Calculated properties

Calculations on bond cleavage in adsorbed Al(CH2CHCH2)(N(CH3)2) yielding the adsorbates Al(CH2CHCH2) and N(CH3)2 on aluminum-terminated NiAl(100) with rev-vdW-DF2 yield a TS Al···N distance (bond cleavage) of 2.96 Å, a magnitude of the imaginary frequency at the transition state in the rigid-slab approximation of 70 1/cm and a ZPE correction to Ea,fwd of -0.06 eV.
With transition-state theory on r2SCAN+rVV10, we obtain for the etch step *RuF + *F → RuF2(g) (the Ru is an adatom, and takes F from the terrace) on RuAl(110) at a terrace F density of 4.0 per nm² (1.00 nm^2 surface supercell) (remark: not checked against measurements; r2SCAN+rVV10's magnetism here may be an artefact; the products lie above the transition state) a log10 of the rate constant for crossing the barrier (in s⁻¹) at 25 °C of -5.8, a log10 of the rate constant for crossing the barrier (in s⁻¹) at 250 °C of 2.3 and a log10 of the rate constant for crossing the barrier (in s⁻¹) at 600 °C of 6.7.
With r2SCAN+rVV10, we obtain for the etch step (*O)3Si(OH) + HF(g) + NH3(g) → (*O)3SiF + H2O(g) + NH3(g) (HF replacing OH, with NH3 as the proton's relay) on α-quartz SiO2(10-10) with 7.6 vicinal silanols per nm² (supercell cross-section 1.31 nm²) a length of the newly formed Si–F bond in the product of 1.58 Å.
Calculations on Na diffusing interstitially in titanium aluminum nitride (Ti2AlN) (space group P6_3/mmc, no. 194) with DFT (r2SCAN) (remark: not checked against measurements) yield a migration barrier within the (001) plane of 0.37 eV, an upper bound on the migration barrier for three-dimensional diffusion of 6.43 eV and a formation energy of the highest transition state for Na migration, referenced to bulk Na of 5.21 eV.
With HSE06 on r2SCAN geometries, we obtain for an In atom (neighbours O at 2.10, 2.12, 2.15 and 2.34 Å; H at 1.83 Å; nearest metal Ga at 3.02 Å; 1.83 Å from the defect) at an O vacancy with one H 2.4 Å away (charge 0; as H on metal; the missing O was bonded to 2 In and 1 Ga; the metals nearest to the vacant site are Ga at 1.7 Å, In at 2.0 Å, In at 2.6 Å, In at 3.1 Å and Ga at 3.5 Å) in amorphous indium gallium oxide with an atomic In:Ga ratio of 1:2 (remark: not checked against measurements; a learned potential made the glass; this method's Ga and In couplings were 30 to 70% too small in two measured radicals; the isotropic part lacks core polarization; this form is never the stable one in HSE06) an A_iso(¹¹⁵In) of 98.0 MHz, a principal ¹¹⁵In hyperfine coupling constant of least magnitude of 88.0 MHz, a principal ¹¹⁵In hyperfine coupling constant of intermediate magnitude of 89.0 MHz and a principal hyperfine parameter Aii of ¹¹⁵In (largest in magnitude) of 118 MHz.
Calculations on an O atom (bonded to 3 Ga; 2.63 Å from the defect) at interstitial H (charge -1; as H on metal; nearest metals Ga at 1.5 Å, In at 2.5 Å, Ga at 2.6 Å, Ga at 3.1 Å and In at 3.4 Å) in amorphous indium gallium oxide with an atomic In:Ga ratio of 2:1 with DFT (r2SCAN) (remark: such values missed their lab check; a learned potential made the glass; usually not the lowest form at this charge; includes a lasting rearrangement of the glass) yield a NQCC C_Q for ¹⁷O of 5.52 MHz and an electric-field-gradient (EFG) asymmetry η of 0.67.
Calculations on Pd diffusion along the Ir(111)/O-terminated α-quartz SiO2(0001) coincidence interface (13:4 lattice match, 13.9° rotation, strains of -0.4% and -0.4% in SiO2) with DFT (r2SCAN) (remark: this method missed its lab check; an idealized interface) yield an Ea along [-101], with any defect formation energy included of 2.07 eV, an Ea along [1-21], with any defect formation energy included of 2.07 eV, a minimum activation energy over directions, referenced to bulk diffusion of -2.09 eV and a difference between grain-boundary and bulk activation energies plus segregation energy (lowest-barrier direction) of -3.01 eV.
With r2SCAN on HSE06 geometries, we obtain for substitutional Cd on the Al site in 2H-AlN (charge 0, spin 1/2, about C3v symmetry, nucleus: Al with 4 N at 1.89 to 1.90 Å, 2.8 Å from the atom with the most spin) a ²⁷Al CQ of 1.51 MHz and a local spin population from Voronoi analysis of -0.003 electrons.
Calculations on an individual Al atom on the (0001) surface of Re with transition-state theory on r2SCAN+rVV10 (remark: this method missed its lab check on barriers) yield an adatom hop rate per path along the easy diffusion direction at 25 °C of 2.2e+08 s⁻¹, an adatom hop rate per path along the easy diffusion direction at 100 °C of 1.6e+09 s⁻¹, an adatom hop rate per path along the easy diffusion direction at 250 °C of 1.5e+10 s⁻¹ and an adatom hop rate per path along the easy diffusion direction at 400 °C of 5.3e+10 s⁻¹.
Calculations on an O atom (bonded to 2 Ga and 1 Zn; 3.05 Å from the defect) at interstitial H (charge +1; as a hydroxyl; nearest metals Ga at 2.3 Å, Zn at 2.4 Å, Ga at 2.4 Å, Ga at 2.6 Å and Zn at 2.7 Å) in amorphous gallium zinc oxide with an atomic Ga:Zn ratio of 1:2 with LAK on r2SCAN geometries (remark: such values missed their lab check; a learned potential made the glass; the sign means little, as η is near 1) yield a NQCC C_Q for ¹⁷O of -4.77 MHz.
With r2SCAN-D4/SMD//B3LYP-D4, we obtain for HO2⁻ attack on the Ti-N bond of TiF3-NHTi(OH)3 in water, with the O-O bond of HO2⁻ kept intact (cluster model of an oxidised Ti nitride surface) (3 additional explicit waters, etchant concentration 1 mol/L, via initial coordination of the entering group to the metal) (remark: this method missed its lab check; the metal has fewer neighbors than in many solids, so may react far more easily than its film; the metal may hold too few waters; ωB97M-V's barriers on metals are below measured ones; forms with a further bridge, which can be much lower, were left out) a Gibbs energy of activation at 25 °C taken as the largest increase from the reactants or any preceding minimum of 28.9 kJ/mol and a log10(k_Eyring/s⁻¹) per bond at 25 °C with 1 mol/L etchant of 7.7.
With rev-vdW-DF2, we obtain for an adlayer of Me-amd on Al/Cu-terminated η2-CuAl(001) (axes b < c < a) (1.48 nm² cell, Me-amd: N,N'-dimethylacetamidinate) (remark: not checked against measurements) an E_f/adsorbate (mean) at 0.7 per nm², gas references CH4, NH3 and H2 of 2.13 eV, an E_f/adsorbate (mean) at 1.4 per nm², gas references CH4, NH3 and H2 of 2.17 eV, an E_f/adsorbate (mean) at 2.0 per nm², gas references CH4, NH3 and H2 of 2.23 eV, an E_f/adsorbate (mean) at 2.7 per nm², gas references CH4, NH3 and H2 of 2.27 eV and an E_f/adsorbate (mean) at 3.4 per nm², gas references CH4, NH3 and H2 of 2.58 eV.